{"compound": "In3ScO6", "space_group": "R-3", "system": "on the lattice of Y3ScO6", "method": "MACE-MPA-0 (machine-learned potential)", "elastic stiffness constant C44 [GPa]": 58.41, "νH": 0.285, "longitudinal sound speed in the polycrystalline material [km s⁻¹]": 5.278, "transverse wave speed cT in a polycrystalline solid [km s⁻¹]": 2.894, "θD from the mean sound velocity [K]": 394.0}
{"compound": "cesium hexaiodotitanate double perovskite", "method": "r2SCAN meta-GGA", "heat of formation [eV/atom]": -1.49}
{"compound": "Co2Ge4Ni2Ti3Zr", "space_group": "Pm", "system": "at p = 4.5 GPa", "method": "r2SCAN+rVV10", "cell volume per atom [Å³/atom]": 13.6}
{"compound": "CsO2Cl", "space_group": "Cmcm", "system": "+1.5% biaxial strain in the (100) plane", "method": "mTASK", "theoretical VBM–CBM gap [eV]": 4.69}
{"compound": "Al2AsP", "space_group": "R-3m", "method": "DFT (PBEsol)", "transverse wave speed cT in a polycrystalline solid [km s⁻¹]": 3.593, "θD from the mean sound velocity [K]": 422.5}
{"compound": "Ca2Ni2O5", "space_group": "P4/mmm", "system": "+2.4% biaxial strain parallel to (110)", "method": "DFT (PBEsol)", "density of electronic states g(E) within roughly 0.2 eV on either side of the Fermi level [states/eV per atom]": 0.590, "E_strained − E_unstrained [meV atom⁻¹]": 10.38, "mean biaxial stress (tension positive) [GPa]": 6.215}
{"compound": "Hf2Mn2Zn", "space_group": "Immm", "method": "LAK", "density of electronic states g(E) within roughly 0.2 eV on either side of the Fermi level [states/eV per atom]": 1.016}
{"compound": "FePd4Pt4", "space_group": "I4/mmm", "method": "PBEsol+DMFT", "maximum PM-phase persistent d-shell moment [μ_B]": 3.007, "maximum equal-time d-shell moment [μ_B]": 3.121}